Simulation summary

Task: estimate the LDA result for In3Ag2Au3Pd4 (space group P-3m1, No. 164) (pressurized to 9 GPa).
Answer: DOS near EF (about ±0.4 eV) 0.326 states/eV per atom

Q: What does LAK give for TaTi5C4Si2 (space group P-3m1)?
A: The DOS near EF (about ±0.4 eV) is 0.284 states/eV per atom.

Q: What does PBE give for RhRu11 (space group Pmm2, No. 25)?
A: The DOS near EF (about ±0.4 eV) is 0.883 states/eV per atom.

Task: estimate the rVV10 result for AlB2Sb3 (space group P3m1).
Answer: DOS near EF (about ±0.4 eV) 0.357 states/eV per atom

Q: What does RPBE give for AlMoTi2C2 (space group P63mc, No. 186) (pressurized to 5 GPa)?
A: The DOS near EF (about ±0.4 eV) is 0.356 states/eV per atom.

Q: What does LDA give for Pb3Si5C4 (space group P3m1, No. 156) (pressurized to 8 GPa)?
A: The DOS near EF (about ±0.4 eV) is 0.196 states/eV per atom.

Q: What does LDA give for ordered Ta0.5Nb0.5N (space group P2/m, No. 10) (pressurized to 3 GPa)?
A: The DOS near EF (about ±0.4 eV) is 0.416 states/eV per atom.

Task: estimate the LDA result for Cr3W2Ta3N4 (space group P4mm, No. 99).
Answer: DOS near EF (about ±0.4 eV) 0.391 states/eV per atom

Task: estimate the WC result for Si7C (space group C2/m) (+2.25% biaxial strain in the (001) plane).
Answer: DOS near EF (about ±0.4 eV) 0.089 states/eV per atom

Task: estimate the PBE result for Ni2Pt3Fe (space group P2/m, No. 10).
Answer: DOS near EF (about ±0.4 eV) 1.164 states/eV per atom, spin polarisation near the Fermi level -38.22 % and highest spin magnetic moment among all atomic sites 3.036 μ_B

Q: What does SCAN give for Os4Al13 (space group C2/m, No. 12)?
A: The DOS near EF (about ±0.4 eV) is 0.235 states/eV per atom.

Task: estimate the LDA result for Al7CoW4 (space group Imm2, No. 44) (lattice fixed to that of Ti4CoAl7).
Answer: DOS near EF (about ±0.4 eV) 0.727 states/eV per atom

Task: estimate the r2SCAN result for Sn4Ni3Co3S4 (space group Cm, No. 8).
Answer: DOS near EF (about ±0.4 eV) 0.575 states/eV per atom

Task: estimate the LDA result for CsCl-type HgMn (space group Pm-3m, No. 221).
Answer: DOS near EF (about ±0.4 eV) 0.662 states/eV per atom and highest spin magnetic moment among all atomic sites 3.574 μ_B
As measured, HgMn (Pm-3m) has an ordered moment of 3.7 μB (powder, for Mn, neutron diffraction).

Task: estimate the WC result for ZnSb2 (space group Pa-3, No. 205).
Answer: DOS near EF (about ±0.4 eV) 0.496 states/eV per atom

Q: What does PBE give for SnSi3C2Ge2 (space group P3m1)?
A: The DOS near EF (about ±0.4 eV) is 0.250 states/eV per atom.

Task: estimate the PBEsol result for Hf2Ta3Nb2C7 (space group I4mm) (-2% biaxial strain in the (001) plane).
Answer: DOS near EF (about ±0.4 eV) 0.280 states/eV per atom, ΔE vs. the undeformed cell 23.80 meV/atom and average in-plane stress (tensile positive) -17.66 GPa

Task: estimate the r2SCAN result for Si8C5Ge3 (space group Cm, No. 8) (+2.4% strain along the [001] axis, no transverse cell relaxation).
Answer: DOS near EF (about ±0.4 eV) 0.102 states/eV per atom and uniaxial stress σ (positive in tension) 6.327 GPa

Task: estimate the r2SCAN result for V3NbTa2N6 (space group P-6, No. 174) (+3% biaxial (0001) strain at constant perpendicular cell length) (remark: doubtful: the average over energy may be far from the value at the Fermi level itself, and can even change the other way).
Answer: DOS near EF (about ±0.4 eV) 0.226 states/eV per atom

Q: What does PBE+D3(BJ) give for WHfS2Se2 (space group P3m1, No. 156) (pressurized to 2 GPa)?
A: The DOS near EF (about ±0.4 eV) is 0.198 states/eV per atom.

Q: What does PBEsol give for HfTa5C3Si3 (space group Cm, No. 8) (-1% equibiaxial strain in (001))?
A: The DOS near EF (about ±0.4 eV) is 0.403 states/eV per atom, the ΔE vs. the undeformed cell is 3.163 meV/atom and the average in-plane stress (tensile positive) is -3.744 GPa.

Task: estimate the r2SCAN result for Co8MoNb2Ti (space group P-4m2, No. 115) (+2% equibiaxial strain in (100)) (remark: doubtful).
Answer: DOS near EF (about ±0.4 eV) 1.104 states/eV per atom, spin polarisation near the Fermi level -21.53 % and highest spin magnetic moment among all atomic sites 1.839 μ_B

Task: estimate the rSCAN result for Al9CuAgIr (space group P4mm, No. 99).
Answer: DOS near EF (about ±0.4 eV) 0.321 states/eV per atom

Task: estimate the revTPSS result for TaW3Se5Te3 (space group Pm) (remark: doubtful: the average over energy may be far from the value at the Fermi level itself, and can even change the other way).
Answer: DOS near EF (about ±0.4 eV) 0.294 states/eV per atom

Task: estimate the PBEsol result for Ni3CoHf6Si6 (space group Cm, No. 8).
Answer: DOS near EF (about ±0.4 eV) 0.531 states/eV per atom

Q: What does r2SCAN give for spinel Ni3O4?
A: The DOS near EF (about ±0.4 eV) is 0.600 states/eV per atom.

Q: What does PBE give for Mo3NbN4 (space group P-3m1, No. 164)?
A: The DOS near EF (about ±0.4 eV) is 0.452 states/eV per atom and the total energy with respect to the P-6m2 configuration with 12% unlike-atom pairs is -1.541 meV/atom.

Task: estimate the r2SCAN result for SnSi5C3Ge3 (space group P3m1).
Answer: DOS near EF (about ±0.4 eV) 0.109 states/eV per atom

Task: estimate the BLYP result for RuCo (space group P3m1).
Answer: DOS near EF (about ±0.4 eV) 1.147 states/eV per atom, spin polarisation near the Fermi level -5.13 % and highest spin magnetic moment among all atomic sites 1.520 μ_B

Q: What does LDA give for AuAlTe2 (space group P-6m2) (at 2 GPa)?
A: The DOS near EF (about ±0.4 eV) is 0.433 states/eV per atom.

Q: What does PBE give for Ta4CN (space group P31m, No. 157)?
A: The DOS near EF (about ±0.4 eV) is 0.328 states/eV per atom.

Task: estimate the PBE result for Ni2Ge (space group Pnma) (-0.5% biaxial strain in the (100) plane).
Answer: DOS near EF (about ±0.4 eV) 0.483 states/eV per atom, ΔE vs. the undeformed cell 0.360 meV/atom and average in-plane stress (tensile positive) -0.998 GPa